Relaxed structures from a DFT study of a C vacancy near the interface of SiO2 on 4H-SiC(11-20)

They can include metastable forms and reference structures, such as a clean host or a free molecule. Learned potentials proposed many of the starting structures, and made any amorphous part.

A periodic cell (C79H4O57Si106, charge -2), relaxed in r2SCAN:
246
Lattice="10.6618 0 0 0 10.0772 0 0.455 0.5969 26.1351" pbc="T T T"
C 8.13 2.138 0.529
Si 2.828 0.178 0.628
C 2.849 2.102 0.591
C 6.443 9.543 0.621
Si 8.145 0.234 0.723
Si 4.597 5.211 0.729
C 4.576 7.101 0.655
C 10.072 7.245 0.742
Si 6.37 7.647 0.671
Si 1.046 2.661 0.792
Si 6.356 2.748 0.782
C 0.961 4.556 0.794
C 6.365 4.62 0.823
Si 9.948 5.375 0.804
C 1.107 9.538 0.758
Si 1.197 7.693 0.896
Si 0.152 0.197 2.239
Si 5.473 0.174 2.174
Si 3.724 2.693 2.201
Si 9.049 2.756 2.16
C 3.714 4.577 2.242
C 7.296 7.132 2.222
Si 9.073 7.796 2.248
C 3.699 9.641 2.194
C 9.039 9.684 2.232
C 0.147 2.082 2.277
C 5.489 2.063 2.264
C 9.058 4.647 2.283
Si 1.94 5.188 2.315
Si 7.278 5.248 2.325
Si 3.745 7.737 2.258
C 2.008 7.06 2.373
C 2.822 2.084 3.744
C 8.163 2.116 3.731
C 6.383 9.641 3.726
Si 2.825 0.193 3.76
Si 8.154 0.222 3.774
Si 1.041 2.711 3.825
Si 6.38 2.708 3.801
C 1.053 4.591 3.842
C 6.383 4.598 3.821
Si 4.607 5.223 3.796
Si 9.947 5.239 3.836
C 4.638 7.124 3.772
C 9.942 7.143 3.788
Si 1.062 7.746 3.837
Si 6.406 7.756 3.777
C 1.051 9.638 3.769
Si 0.157 0.208 5.329
Si 5.488 0.191 5.3
C 0.161 2.097 5.349
C 5.494 2.084 5.321
Si 3.712 2.709 5.312
Si 9.052 2.728 5.322
C 3.722 4.597 5.316
C 1.945 7.128 5.347
C 7.283 7.129 5.309
Si 3.723 7.745 5.321
Si 9.053 7.761 5.337
C 3.713 9.636 5.29
C 9.039 9.655 5.303
C 9.065 4.612 5.355
Si 1.946 5.232 5.395
Si 7.289 5.231 5.356
Si 2.816 0.19 6.849
C 2.82 2.082 6.834
C 4.614 7.113 6.83
C 6.377 9.635 6.83
Si 8.152 0.207 6.857
C 8.165 2.099 6.854
Si 1.05 2.732 6.921
Si 6.387 2.711 6.875
C 1.067 4.612 6.936
C 6.413 4.596 6.867
Si 4.633 5.217 6.857
Si 9.96 5.239 6.923
C 9.936 7.138 6.865
Si 6.38 7.745 6.852
Si 1.053 7.769 6.878
C 1.033 9.66 6.854
C 3.767 4.575 8.345
Si 0.148 0.221 8.421
C 5.486 2.07 8.388
Si 3.705 2.695 8.388
Si 9.058 2.728 8.433
C 9.085 4.608 8.449
Si 7.296 5.22 8.431
C 7.259 7.117 8.379
C 1.945 7.175 8.367
Si 3.709 7.739 8.367
Si 9.025 7.763 8.404
C 3.709 9.618 8.363
C 9.027 9.654 8.381
Si 5.473 10.257 8.384
C 0.171 2.128 8.463
Si 2.006 5.273 8.529
C 2.835 1.997 9.891
C 8.123 2.065 9.933
Si 6.351 2.686 9.949
C 6.368 4.571 9.93
Si 4.581 5.176 9.919
C 4.587 7.079 9.882
C 9.882 7.167 9.923
Si 1.018 7.742 9.92
Si 6.351 7.718 9.917
C 1.008 9.632 9.931
C 6.344 9.609 9.916
Si 2.799 10.221 9.914
Si 8.12 10.25 9.928
Si 1.091 2.738 10.096
Si 9.983 5.266 10.067
Si 1.614 4.97 10.958
Si 3.663 2.667 11.414
C 3.638 4.519 11.383
C 1.877 7.042 11.39
C 7.25 7.085 11.444
Si 3.64 7.645 11.4
C 3.663 9.553 11.447
C 5.443 2.036 11.481
Si 8.989 2.68 11.485
C 8.951 4.559 11.497
Si 7.216 5.184 11.48
Si 9.015 7.73 11.46
C 8.976 9.607 11.466
Si 5.42 10.225 11.453
Si 10.758 10.229 11.486
C 10.729 2.009 11.56
C 2.708 1.994 12.89
Si 4.501 5.113 12.936
C 4.607 6.993 12.878
Si 1.051 7.669 12.945
Si 6.338 7.706 12.941
C 8.051 2.025 13.017
Si 6.298 2.666 13.039
C 6.304 4.546 13.02
C 1.015 4.565 12.967
Si 9.918 5.184 12.962
C 9.917 7.075 12.997
C 0.976 9.561 13.005
C 6.275 9.599 12.991
Si 2.736 10.19 12.967
Si 8.054 10.208 12.991
Si 0.984 2.704 13.058
Si 3.523 2.554 14.41
Si 3.817 7.632 14.37
Si 8.95 2.701 14.456
C 8.978 4.58 14.492
Si 1.926 5.268 14.486
Si 7.228 5.267 14.487
C 7.225 7.13 14.495
C 2.039 7.155 14.497
Si 8.991 7.668 14.51
C 3.69 9.476 14.467
C 8.958 9.523 14.465
Si 10.674 10.172 14.498
C 5.314 2.007 14.563
C 10.697 1.992 14.6
C 3.663 4.455 14.555
Si 5.409 10.189 14.572
H 8.476 9.901 15.374
H 2.839 2.038 15.613
O 4.718 7.228 15.727
O 0.917 5.02 15.758
O 3.014 9.426 15.793
O 6.157 9.434 15.842
O 5.422 2.676 15.876
Si 4.921 4.267 15.949
O 6.37 4.994 15.861
Si 9.979 5.285 15.889
O 9.66 6.897 15.857
Si 6.254 7.785 15.95
Si 1.742 8.347 15.915
O 0.519 9.41 15.863
O 8.433 2.315 15.996
O 0.325 2.374 16.022
Si 9.679 2.788 16.944
O 9.609 4.408 17.229
O 1.634 7.566 17.333
O 4.312 4.589 17.416
O 6.896 7.466 17.43
O 9.677 2.068 18.367
Si 1.715 7.778 18.917
Si 7.142 8.117 18.895
Si 4.542 4.273 18.964
O 8.591 8.864 18.971
O 5.845 9.068 19.145
O 3.295 8.027 19.203
O 4.014 2.802 19.309
O 0.619 8.907 19.341
O 6.109 4.327 19.35
O 3.682 10.422 19.632
O 1.392 6.473 19.838
Si 4.391 9.015 19.84
Si 9.307 2.108 19.924
O 3.741 5.307 19.898
Si 9.824 9.2 19.99
O 7.173 7.096 20.149
O 7.756 2.455 20.174
Si 3.302 1.742 20.259
O 1.712 1.999 20.271
O 9.67 0.649 20.474
Si 6.865 3.709 20.641
O 10.158 3.189 20.773
Si 2.462 5.705 20.79
Si 0.989 2.981 21.33
O 7.735 4.878 21.323
O 1.736 4.41 21.413
O 9.73 8.395 21.384
O 4.588 8.641 21.403
Si 7.171 6.363 21.588
O 3.731 1.772 21.816
O 5.797 3.269 21.751
O 3.018 6.61 22.023
O 5.656 6.359 22.175
Si 4.407 7.371 22.387
Si 5.012 2.221 22.674
O 8.107 7.018 22.734
O 1.035 2.307 22.812
Si 8.999 8.364 22.819
O 5.932 0.948 22.986
O 8.013 9.6 23.128
Si 7.221 0.685 23.931
O 8.106 2.05 23.933
O 4.413 7.911 23.905
O 4.549 2.913 24.044
O 10.144 8.296 23.968
O 10.068 3.792 24.057
Si 0.885 3.152 24.184
O 2.251 4.042 24.346
O 7.625 4.586 24.442
Si 8.671 3.324 24.765
Si 3.663 3.685 25.139
Si 3.984 8.37 25.386
Si 10.322 8.997 25.414
O 6.5 10.49 25.382
O 4.35 5.114 25.533
Si 7.797 5.814 25.521
O 7.478 7.438 25.468
O 0.986 9.978 25.527
O 3.893 10.01 25.48
O 9.168 10.134 25.526
O 0.785 2.478 25.653
H 6.046 2.912 25.746
O 9.408 5.668 25.695
O 2.493 7.766 25.704
H 1.947 5.552 26.063

A periodic cell (C79H4O57Si106, charge +2), relaxed in HSE06:
246
Lattice="10.6618 0 0 0 10.0772 0 0.455 0.5969 26.1351" pbc="T T T"
C 8.103 2.115 0.543
Si 2.799 0.154 0.625
C 2.827 2.075 0.596
C 6.415 9.521 0.616
Si 8.116 0.213 0.721
Si 4.572 5.19 0.728
C 4.549 7.077 0.669
Si 6.34 7.623 0.666
Si 1.025 2.635 0.77
Si 6.331 2.727 0.775
C 0.934 4.531 0.797
C 6.335 4.596 0.835
Si 9.923 5.355 0.795
C 10.051 7.222 0.753
C 1.078 9.514 0.758
Si 1.174 7.671 0.896
Si 9.02 2.729 2.136
Si 5.448 0.149 2.157
Si 0.124 0.173 2.222
Si 3.698 2.666 2.183
C 7.271 7.109 2.232
Si 3.719 7.714 2.248
Si 9.045 7.774 2.232
C 3.674 9.617 2.204
C 9.014 9.659 2.241
C 5.461 2.037 2.269
C 0.119 2.056 2.271
C 3.684 4.551 2.255
C 9.027 4.62 2.283
Si 1.914 5.163 2.292
Si 7.251 5.226 2.312
C 1.984 7.032 2.385
Si 2.801 0.168 3.742
C 2.793 2.06 3.748
C 8.133 2.089 3.73
C 6.356 9.618 3.731
Si 8.125 0.197 3.755
Si 1.013 2.678 3.79
Si 6.351 2.682 3.779
C 1.014 4.561 3.835
C 6.349 4.572 3.825
Si 4.581 5.202 3.777
Si 9.909 5.216 3.804
C 4.613 7.1 3.783
C 9.916 7.116 3.791
Si 1.034 7.723 3.818
Si 6.379 7.734 3.76
C 1.028 9.611 3.771
Si 0.13 0.169 5.297
Si 5.466 0.168 5.276
C 0.126 2.06 5.335
C 5.463 2.061 5.322
Si 3.687 2.681 5.282
Si 9.014 2.693 5.286
C 3.688 4.574 5.328
C 9.017 4.581 5.34
Si 1.924 5.212 5.324
Si 7.242 5.212 5.329
C 7.254 7.106 5.316
Si 3.703 7.729 5.3
Si 9.021 7.738 5.305
C 3.69 9.614 5.297
C 9.014 9.627 5.306
C 1.925 7.101 5.356
Si 2.803 0.166 6.826
Si 8.126 0.173 6.831
C 2.795 2.062 6.837
C 8.126 2.068 6.843
Si 1.025 2.677 6.848
Si 6.346 2.684 6.849
Si 4.586 5.215 6.838
Si 9.904 5.22 6.846
C 4.588 7.103 6.847
Si 6.365 7.733 6.835
C 6.352 9.619 6.835
C 1.013 4.568 6.893
C 6.356 4.575 6.877
C 9.916 7.109 6.855
Si 1.021 7.735 6.851
C 1.022 9.62 6.854
Si 1.971 5.255 8.304
C 5.455 2.066 8.398
C 10.784 2.078 8.405
Si 3.684 2.677 8.36
Si 8.996 2.681 8.382
C 3.683 4.569 8.41
C 9.037 4.572 8.391
Si 7.236 5.218 8.395
C 1.921 7.105 8.407
C 7.256 7.107 8.383
Si 3.716 7.733 8.374
Si 9.024 7.735 8.37
C 3.684 9.618 8.379
C 9.016 9.622 8.384
Si 5.466 10.247 8.372
Si 10.789 10.231 8.38
C 2.789 2.074 9.906
C 8.117 2.067 9.925
Si 6.338 2.686 9.937
C 6.363 4.578 9.935
Si 4.596 5.216 9.926
Si 9.82 5.246 9.916
C 4.599 7.102 9.901
C 9.934 7.101 9.921
Si 1.037 7.734 9.932
Si 6.377 7.735 9.914
C 1.014 9.622 9.932
C 6.347 9.621 9.918
Si 2.8 10.227 9.916
Si 8.121 10.247 9.916
Si 1.006 2.519 9.955
C 3.694 4.56 11.447
C 7.287 7.108 11.442
Si 3.726 7.721 11.43
C 5.442 2.07 11.48
C 10.77 2.092 11.517
Si 3.673 2.673 11.45
Si 8.988 2.683 11.463
C 9.056 4.574 11.452
Si 7.25 5.217 11.463
C 1.932 7.105 11.456
Si 9.052 7.74 11.475
C 3.677 9.608 11.456
C 9.009 9.625 11.451
Si 10.78 10.239 11.481
Si 5.449 10.253 11.456
Si 1.993 5.258 11.579
C 2.735 2.038 12.915
C 4.654 7.039 12.897
C 8.087 2.05 12.991
Si 6.331 2.686 13.041
C 1.073 4.615 13.031
C 6.385 4.571 13.009
Si 4.607 5.168 13.024
Si 9.947 5.243 12.979
C 9.958 7.119 13.003
Si 6.391 7.745 12.962
Si 1.069 7.751 13.033
C 1.001 9.626 13.007
C 6.305 9.634 12.985
Si 2.769 10.234 12.999
Si 8.082 10.229 12.993
Si 1.024 2.716 13.081
Si 3.575 2.595 14.447
Si 8.977 2.736 14.447
Si 3.866 7.693 14.404
C 9.036 4.615 14.467
Si 7.288 5.308 14.5
C 2.083 7.213 14.531
C 7.263 7.165 14.502
Si 9.019 7.706 14.538
C 3.714 9.532 14.489
C 8.987 9.562 14.467
Si 10.695 10.222 14.52
C 5.361 2.045 14.565
C 10.723 2.044 14.595
C 3.73 4.5 14.587
Si 2.016 5.343 14.62
Si 5.448 10.225 14.585
H 8.494 9.938 15.372
H 2.867 2.084 15.634
O 4.765 7.269 15.724
O 0.956 5.045 15.797
O 6.434 4.999 15.846
O 9.71 6.922 15.84
O 3.063 9.481 15.793
O 6.205 9.469 15.823
O 5.465 2.688 15.86
Si 10.014 5.315 15.915
O 0.567 9.464 15.852
O 8.456 2.344 15.957
O 0.331 2.439 15.974
Si 4.994 4.277 16.011
Si 6.298 7.826 15.99
Si 1.791 8.413 15.983
Si 9.684 2.805 16.95
O 9.601 4.426 17.203
O 4.353 4.603 17.428
O 6.946 7.488 17.426
O 1.66 7.607 17.352
O 9.691 2.072 18.341
Si 7.155 8.115 18.933
Si 4.534 4.284 19.005
Si 1.711 7.798 18.966
O 8.591 8.869 18.979
O 5.837 9.029 19.137
O 3.28 8.065 19.224
O 3.956 2.831 19.293
O 0.599 8.913 19.335
O 6.098 4.318 19.365
O 3.743 10.453 19.622
O 1.383 6.476 19.841
Si 9.314 2.119 19.917
O 3.729 5.349 19.877
Si 4.397 9.028 19.866
Si 9.816 9.209 20.007
O 7.766 2.471 20.126
O 7.192 7.07 20.148
Si 3.297 1.746 20.262
O 1.704 1.97 20.274
O 9.669 0.663 20.456
Si 6.871 3.697 20.649
O 10.172 3.205 20.736
Si 2.455 5.709 20.797
Si 0.992 2.977 21.317
O 7.73 4.866 21.334
O 1.754 4.395 21.395
O 9.72 8.414 21.399
O 4.584 8.648 21.421
Si 7.17 6.349 21.597
O 3.722 1.789 21.815
O 5.817 3.23 21.754
O 3.012 6.612 22.023
O 5.653 6.366 22.169
Si 4.402 7.367 22.388
Si 5.005 2.208 22.677
O 8.107 7.005 22.738
O 1.009 2.314 22.803
Si 8.986 8.353 22.827
O 5.902 0.927 23.013
O 7.993 9.576 23.16
Si 7.193 0.66 23.939
O 4.397 7.883 23.917
O 8.084 2.018 23.964
O 4.541 2.91 24.047
O 10.13 8.275 23.979
O 10.042 3.774 24.082
Si 0.858 3.134 24.179
O 2.22 4.021 24.375
O 7.59 4.551 24.468
Si 8.647 3.299 24.764
Si 3.642 3.665 25.129
Si 3.957 8.345 25.382
Si 10.305 8.975 25.411
O 6.483 10.471 25.405
Si 7.769 5.788 25.522
O 7.448 7.407 25.488
O 3.871 9.98 25.5
O 4.317 5.088 25.558
O 0.972 9.945 25.554
O 9.156 10.107 25.552
O 0.763 2.448 25.652
O 9.375 5.644 25.708
O 2.475 7.736 25.726
H 6.009 2.881 25.752
H 1.916 5.526 26.062

A periodic cell (C79H4O57Si106, charge +1, net moment 1 μB), relaxed in HSE06:
246
Lattice="10.6618 0 0 0 10.0772 0 0.455 0.5969 26.1351" pbc="T T T"
C 8.093 2.125 0.543
Si 2.789 0.164 0.631
C 2.816 2.086 0.6
C 6.405 9.53 0.618
Si 8.107 0.222 0.726
Si 4.56 5.199 0.733
C 4.538 7.087 0.668
Si 6.33 7.632 0.67
Si 1.014 2.647 0.778
Si 6.32 2.737 0.781
C 0.923 4.543 0.792
C 6.324 4.606 0.835
Si 9.911 5.365 0.795
C 10.04 7.233 0.751
C 1.068 9.526 0.761
Si 1.164 7.682 0.898
Si 9.01 2.74 2.143
Si 0.116 0.184 2.23
Si 5.439 0.159 2.164
Si 3.688 2.677 2.192
C 7.26 7.119 2.231
Si 9.036 7.784 2.236
C 3.664 9.627 2.206
C 9.005 9.67 2.241
C 5.451 2.047 2.27
C 0.109 2.068 2.276
C 3.671 4.562 2.254
C 9.014 4.631 2.277
Si 1.9 5.174 2.293
Si 7.238 5.236 2.316
Si 3.709 7.724 2.252
C 1.974 7.044 2.383
C 8.124 2.1 3.731
C 6.348 9.628 3.731
Si 2.793 0.179 3.751
Si 8.117 0.208 3.761
C 2.784 2.071 3.752
Si 1.003 2.692 3.802
Si 6.341 2.692 3.786
C 1.002 4.574 3.826
C 6.334 4.583 3.822
Si 4.566 5.212 3.784
Si 9.896 5.228 3.803
C 4.602 7.111 3.782
C 9.906 7.128 3.787
Si 1.025 7.735 3.822
Si 6.369 7.745 3.765
C 1.019 9.624 3.774
Si 0.124 0.186 5.309
Si 5.459 0.178 5.284
C 0.119 2.075 5.345
C 5.457 2.071 5.325
Si 3.678 2.693 5.295
Si 9.006 2.707 5.292
C 3.671 4.585 5.327
C 8.997 4.594 5.327
Si 1.905 5.223 5.327
Si 7.221 5.222 5.334
C 7.244 7.116 5.313
Si 3.693 7.738 5.306
Si 9.013 7.75 5.308
C 3.683 9.625 5.299
C 9.007 9.64 5.304
C 1.914 7.116 5.351
Si 2.798 0.178 6.837
Si 8.125 0.189 6.838
C 2.791 2.073 6.844
C 8.127 2.082 6.847
Si 9.889 5.228 6.834
C 4.578 7.108 6.843
C 9.909 7.122 6.847
Si 6.355 7.739 6.838
C 6.349 9.628 6.835
Si 1.019 2.699 6.872
Si 6.342 2.695 6.859
C 0.997 4.585 6.861
C 6.326 4.585 6.876
Si 4.547 5.218 6.859
Si 1.016 7.757 6.855
C 1.015 9.644 6.859
Si 10.801 0.191 8.407
C 5.454 2.073 8.4
Si 3.673 2.686 8.38
Si 9.014 2.7 8.392
C 3.623 4.58 8.427
C 9.011 4.586 8.363
Si 7.231 5.221 8.387
Si 1.852 5.276 8.354
C 1.916 7.136 8.388
C 7.253 7.114 8.374
Si 3.705 7.734 8.372
Si 9.021 7.755 8.368
C 3.687 9.618 8.378
C 9.022 9.643 8.38
Si 5.462 10.252 8.377
C 0.152 2.125 8.458
Si 9.91 5.27 9.833
C 2.82 2.041 9.921
C 8.127 2.068 9.925
Si 6.348 2.682 9.94
C 6.364 4.573 9.926
Si 4.587 5.202 9.927
C 4.599 7.09 9.892
C 9.923 7.132 9.904
Si 1.035 7.732 9.925
Si 6.375 7.728 9.909
C 1.024 9.619 9.941
C 6.352 9.616 9.915
Si 2.806 10.221 9.924
Si 8.127 10.249 9.918
Si 1.067 2.633 10.048
C 9.11 4.574 11.404
Si 7.286 5.204 11.44
C 1.925 7.03 11.43
C 7.294 7.096 11.432
Si 3.714 7.679 11.422
C 9.015 9.616 11.45
C 5.465 2.046 11.486
Si 3.699 2.651 11.453
Si 9.017 2.681 11.457
C 3.732 4.532 11.463
Si 1.977 5.12 11.53
Si 9.056 7.733 11.46
C 3.683 9.574 11.458
Si 5.454 10.231 11.457
Si 10.791 10.231 11.487
C 10.78 2.056 11.552
C 2.75 2.012 12.92
C 4.664 7.016 12.891
C 8.105 2.039 12.987
Si 6.352 2.67 13.04
C 6.417 4.555 12.998
Si 4.631 5.144 13.013
Si 9.972 5.219 12.956
C 9.966 7.097 12.989
Si 1.084 7.707 13.008
Si 6.399 7.724 12.952
C 1.015 9.588 13.005
C 6.317 9.614 12.984
Si 2.779 10.207 12.995
Si 8.095 10.216 12.986
Si 1.033 2.691 13.099
C 1.093 4.587 13.065
Si 3.593 2.574 14.443
Si 8.997 2.715 14.439
Si 3.878 7.666 14.394
C 9.061 4.595 14.454
Si 7.311 5.285 14.486
C 7.276 7.143 14.494
C 2.095 7.185 14.523
Si 9.034 7.684 14.52
C 3.728 9.506 14.488
C 8.999 9.54 14.459
Si 10.709 10.191 14.513
C 5.38 2.026 14.566
C 10.738 2.012 14.61
C 3.753 4.478 14.584
Si 2.027 5.312 14.611
Si 5.46 10.204 14.579
H 8.507 9.913 15.366
H 2.891 2.068 15.637
O 4.778 7.245 15.72
O 0.982 5.032 15.817
O 6.457 4.977 15.838
O 9.724 6.903 15.829
O 6.217 9.447 15.822
O 3.072 9.454 15.792
O 5.484 2.666 15.866
Si 10.038 5.297 15.9
O 0.574 9.434 15.853
O 8.461 2.333 15.951
O 0.338 2.407 15.993
Si 5.014 4.258 15.996
Si 6.31 7.804 15.975
Si 1.799 8.385 15.965
Si 9.685 2.795 16.944
O 9.61 4.416 17.195
O 1.669 7.591 17.348
O 4.381 4.592 17.421
O 6.95 7.473 17.425
O 9.669 2.073 18.344
Si 7.154 8.106 18.923
Si 4.545 4.286 18.996
Si 1.709 7.794 18.953
O 8.586 8.87 18.98
O 5.836 9.021 19.134
O 3.272 8.074 19.23
O 3.956 2.84 19.303
O 0.594 8.906 19.329
O 6.106 4.314 19.376
O 3.757 10.46 19.625
O 1.386 6.475 19.838
Si 9.312 2.119 19.919
O 3.74 5.359 19.864
Si 4.398 9.029 19.863
Si 9.814 9.209 20.003
O 7.192 7.068 20.148
O 7.766 2.467 20.159
Si 3.301 1.75 20.265
O 1.706 1.962 20.279
O 9.675 0.663 20.455
O 10.177 3.207 20.732
Si 6.871 3.699 20.665
Si 2.464 5.71 20.786
Si 0.996 2.978 21.315
O 7.73 4.871 21.347
O 1.768 4.391 21.381
O 9.719 8.419 21.398
O 4.584 8.652 21.42
Si 7.17 6.357 21.599
O 3.72 1.793 21.82
O 5.81 3.243 21.768
O 3.016 6.61 22.017
O 5.654 6.375 22.175
Si 4.399 7.373 22.39
Si 4.999 2.215 22.687
O 8.105 7.017 22.738
O 1.006 2.324 22.805
Si 8.984 8.366 22.826
O 5.899 0.935 23.016
O 7.99 9.589 23.154
Si 7.192 0.67 23.944
O 4.384 7.894 23.916
O 8.077 2.03 23.963
O 10.127 8.292 23.979
O 4.529 2.913 24.054
O 10.034 3.781 24.079
Si 0.851 3.145 24.182
O 2.214 4.031 24.371
O 7.583 4.562 24.466
Si 8.639 3.311 24.771
Si 3.632 3.674 25.137
Si 3.947 8.356 25.386
Si 10.294 8.988 25.416
O 6.476 10.479 25.404
Si 7.759 5.798 25.526
O 7.436 7.417 25.486
O 3.861 9.992 25.501
O 9.141 10.118 25.549
O 4.308 5.098 25.557
O 0.958 9.962 25.556
O 0.754 2.461 25.654
O 9.366 5.656 25.702
O 2.462 7.751 25.722
H 6.001 2.89 25.755
H 1.903 5.536 26.056

A periodic cell (C79H4O57Si106), relaxed in HSE06:
246
Lattice="10.6618 0 0 0 10.0772 0 0.455 0.5969 26.1351" pbc="T T T"
C 8.087 2.135 0.542
Si 2.783 0.174 0.635
C 2.807 2.097 0.602
C 6.399 9.54 0.62
Si 8.1 0.232 0.729
Si 4.552 5.208 0.734
C 4.53 7.097 0.666
C 10.032 7.245 0.748
Si 6.323 7.641 0.673
Si 1.006 2.659 0.783
Si 6.313 2.747 0.784
C 0.915 4.555 0.784
C 6.316 4.617 0.833
Si 9.902 5.376 0.793
C 1.061 9.538 0.762
Si 1.156 7.695 0.898
Si 9.003 2.752 2.148
Si 0.111 0.197 2.236
Si 5.432 0.17 2.168
Si 3.679 2.689 2.199
C 7.253 7.13 2.228
Si 9.028 7.796 2.238
C 3.658 9.638 2.205
C 8.999 9.682 2.238
C 0.102 2.08 2.277
C 5.443 2.058 2.27
C 3.662 4.574 2.252
C 9.005 4.643 2.269
Si 1.89 5.186 2.29
Si 7.228 5.247 2.318
Si 3.701 7.735 2.255
C 1.966 7.056 2.377
C 8.117 2.112 3.728
C 6.342 9.639 3.729
Si 2.787 0.191 3.758
Si 8.112 0.22 3.764
C 2.778 2.083 3.754
Si 0.996 2.707 3.81
Si 6.333 2.703 3.791
C 0.992 4.589 3.813
C 6.321 4.593 3.817
Si 4.554 5.222 3.79
Si 9.885 5.24 3.799
C 4.595 7.122 3.778
C 9.898 7.141 3.781
Si 1.018 7.749 3.823
Si 6.361 7.755 3.767
C 1.012 9.638 3.774
Si 0.12 0.205 5.318
Si 5.455 0.19 5.29
C 5.453 2.082 5.326
Si 3.671 2.705 5.306
Si 9.001 2.721 5.297
C 3.657 4.596 5.324
C 8.977 4.607 5.309
Si 1.89 5.236 5.325
Si 7.201 5.231 5.337
C 1.906 7.133 5.343
C 7.237 7.127 5.307
Si 3.685 7.748 5.309
Si 9.007 7.762 5.309
C 3.68 9.637 5.299
C 9.002 9.653 5.301
C 0.114 2.092 5.351
Si 2.796 0.192 6.846
Si 8.126 0.205 6.842
C 2.789 2.085 6.849
C 8.129 2.096 6.849
C 0.983 4.606 6.825
Si 9.876 5.237 6.815
C 4.571 7.114 6.838
C 9.905 7.136 6.836
Si 6.347 7.746 6.839
C 6.349 9.637 6.833
Si 1.017 2.726 6.892
Si 6.34 2.707 6.867
C 6.3 4.595 6.874
Si 4.51 5.222 6.879
Si 1.012 7.779 6.855
C 1.01 9.67 6.862
C 8.992 4.603 8.335
Si 0.154 0.23 8.43
C 5.454 2.079 8.402
Si 3.663 2.695 8.4
Si 9.033 2.723 8.399
C 3.567 4.589 8.445
Si 7.229 5.226 8.379
Si 1.717 5.299 8.395
C 7.252 7.122 8.364
C 1.911 7.164 8.367
Si 3.695 7.733 8.368
Si 9.022 7.772 8.364
C 3.692 9.618 8.377
C 9.031 9.664 8.374
Si 5.461 10.257 8.38
C 0.182 2.176 8.503
Si 10.019 5.289 9.734
C 2.848 2.015 9.938
C 8.141 2.069 9.925
Si 6.362 2.679 9.941
C 6.37 4.569 9.918
Si 4.577 5.187 9.93
C 4.603 7.078 9.882
C 9.919 7.155 9.884
Si 1.037 7.729 9.917
Si 6.376 7.72 9.903
C 1.035 9.62 9.947
C 6.36 9.61 9.91
Si 2.815 10.216 9.931
Si 8.137 10.251 9.918
Si 1.138 2.741 10.158
Si 9.054 2.678 11.449
C 9.173 4.571 11.356
Si 7.33 5.191 11.416
C 1.922 6.959 11.4
C 7.306 7.084 11.421
Si 3.706 7.638 11.413
Si 9.067 7.722 11.44
C 9.026 9.605 11.445
C 5.493 2.022 11.492
Si 3.733 2.628 11.458
C 3.771 4.503 11.482
Si 1.963 4.957 11.486
C 3.692 9.542 11.458
Si 5.464 10.209 11.456
Si 10.806 10.222 11.491
C 10.797 2.025 11.584
C 2.771 1.987 12.926
Si 10.008 5.194 12.932
C 4.68 6.993 12.883
Si 6.413 7.703 12.94
C 8.129 2.026 12.981
Si 6.38 2.655 13.036
C 6.456 4.539 12.987
Si 4.661 5.12 13.004
C 9.98 7.074 12.973
Si 1.104 7.663 12.981
C 1.034 9.551 13.002
C 6.335 9.593 12.981
Si 2.794 10.18 12.991
Si 8.113 10.203 12.976
Si 1.048 2.665 13.122
C 1.121 4.557 13.101
Si 3.618 2.554 14.44
Si 9.021 2.695 14.43
C 9.092 4.574 14.441
Si 3.895 7.64 14.383
C 9.015 9.517 14.449
Si 7.342 5.263 14.472
C 7.296 7.121 14.485
C 2.113 7.158 14.514
Si 9.054 7.661 14.5
C 3.748 9.481 14.485
Si 10.727 10.159 14.506
C 5.405 2.006 14.566
C 10.757 1.978 14.628
C 3.784 4.456 14.585
Si 2.046 5.282 14.608
Si 5.479 10.183 14.571
H 8.524 9.887 15.357
H 2.923 2.053 15.642
O 4.797 7.222 15.716
O 1.014 5.021 15.841
O 6.488 4.955 15.83
O 9.744 6.884 15.816
O 3.085 9.43 15.789
O 6.235 9.425 15.82
O 8.469 2.324 15.944
O 5.51 2.645 15.87
Si 10.067 5.279 15.884
Si 1.814 8.358 15.946
O 0.585 9.404 15.853
O 0.347 2.373 16.016
Si 5.044 4.239 15.983
Si 6.329 7.781 15.959
Si 9.686 2.786 16.937
O 9.622 4.407 17.185
O 1.686 7.576 17.342
O 4.418 4.58 17.417
O 6.959 7.458 17.423
O 9.639 2.075 18.347
Si 1.716 7.787 18.94
Si 7.162 8.095 18.912
Si 4.565 4.284 18.989
O 8.59 8.866 18.983
O 5.846 9.011 19.135
O 3.275 8.078 19.235
O 3.956 2.85 19.313
O 0.599 8.895 19.326
O 6.123 4.299 19.387
O 3.779 10.466 19.62
O 1.399 6.468 19.831
Si 9.314 2.118 19.923
O 3.765 5.367 19.854
Si 4.407 9.029 19.86
Si 9.822 9.206 19.998
O 7.2 7.06 20.144
O 7.772 2.455 20.206
Si 3.309 1.748 20.265
O 1.713 1.948 20.282
O 9.691 0.661 20.452
O 10.189 3.207 20.725
Si 6.875 3.696 20.685
Si 2.483 5.707 20.772
Si 1.006 2.975 21.31
O 1.791 4.383 21.364
O 7.732 4.872 21.363
O 9.726 8.423 21.398
O 4.587 8.657 21.419
Si 7.175 6.361 21.601
O 3.724 1.786 21.821
O 5.801 3.256 21.783
O 3.025 6.607 22.009
O 5.66 6.385 22.18
Si 4.401 7.38 22.391
Si 4.995 2.218 22.696
O 8.109 7.028 22.735
O 1.007 2.334 22.804
Si 8.987 8.377 22.825
O 5.902 0.942 23.017
O 7.991 9.601 23.147
Si 7.195 0.679 23.948
O 4.374 7.905 23.915
O 8.075 2.042 23.961
O 10.126 8.307 23.978
O 4.515 2.911 24.06
O 10.029 3.789 24.074
Si 0.847 3.156 24.183
O 2.211 4.041 24.365
O 7.579 4.573 24.464
Si 8.635 3.322 24.776
Si 3.624 3.682 25.143
Si 3.94 8.367 25.388
Si 10.287 9.002 25.42
O 6.472 10.488 25.402
Si 7.751 5.808 25.528
O 7.428 7.427 25.483
O 3.854 10.004 25.5
O 9.129 10.129 25.544
O 4.303 5.107 25.552
O 0.947 9.979 25.556
O 0.75 2.474 25.652
O 9.36 5.669 25.694
O 2.451 7.767 25.716
H 5.998 2.903 25.754
H 1.891 5.546 26.045
